First-principles data

HSE03 gives Mo$_3$WSe$_3$Te$_5$ in P3m1, No. 156 (-1.5% (0001) biaxial strain) a calculated band gap of 0.47 eV.